DFT results

- IrKO8S2 (#12): HSE06 formation energy from the elements -1.38 eV per atom
- SV (#12): r2SCAN+rVV10 formation energy from the elements -1.24 eV per atom; vs measured: SV (phase not stated): formation enthalpy = -45 kcal/mol, or -0.976 eV/atom (298 K)
- scheelite O4SrW (#88): r2SCAN formation energy from the elements -2.89 eV per atom; vs measured: formation enthalpy = -398.3 kcal/mol (298 K)
- AsMn8O33Sb15 (#6): r2SCAN+U formation energy from the elements -1.66 eV per atom
- SrHg4In2 (I4/mmm): r2SCAN formation energy from the elements -0.24 eV per atom
- V3Ni13Zn2 (Cmmm): r2SCAN formation energy from the elements -0.18 eV per atom
- C2Hf3In2 (#166): r2SCAN formation energy from the elements -0.75 eV per atom
- ordered Sn0.5Ge0.5Te0.5Se0.5 (#26): optB86b-vdW formation energy from the elements -0.26 eV per atom
- BaSiTeSe2 (Pnma): r2SCAN formation energy from the elements -1.15 eV per atom
- Cu4Sn4Zr3 (#121): r2SCAN formation energy from the elements -0.32 eV per atom
- Al3Ir5Mg3Os3Sn5Ta8 (#160): r2SCAN formation energy from the elements -0.46 eV per atom
- Cs3TiS3 (Cmce): r2SCAN formation energy from the elements -1.52 eV per atom
- Cd3InMg5Se9 (#1): HSEsol formation energy from the elements -1.04 eV per atom
- Ga2O9Sb4 (#114): r2SCAN+rVV10 formation energy from the elements -1.62 eV per atom
- ordered In0.5Ga0.5N (#21): r2SCAN formation energy from the elements -0.33 eV per atom
- C15 ZrFe2 (Fd-3m): r2SCAN formation energy from the elements -0.20 eV per atom; vs measured: formation enthalpy = -75 kJ/mol
- CSb2Ti2 (#164): r2SCAN formation energy from the elements -0.62 eV per atom
- β-F2Sn: r2SCAN formation energy from the elements -2.40 eV per atom; vs measured: F2Sn (C2/c): formation enthalpy = -648.5 kJ/mol (298.15 K)
- GeO2 (Pbcn): r2SCAN formation energy from the elements -1.80 eV per atom; vs measured: GeO2 (phase not stated): formation enthalpy = -580 kJ/mol (298 K)
- La3Co4Si2B2Br (P4/mmm): r2SCAN formation energy from the elements -0.67 eV per atom
- Mn3Re2O10 (R-3m): r2SCAN+rVV10 formation energy from the elements -1.78 eV per atom
- As3Pt10Te17 (#2): r2SCAN formation energy from the elements -0.40 eV per atom
- GeMnO3 ilmenite: r2SCAN+U formation energy from the elements -2.00 eV per atom
- Ba7Nb16NiO48 (#1): r2SCANh formation energy from the elements -3.04 eV per atom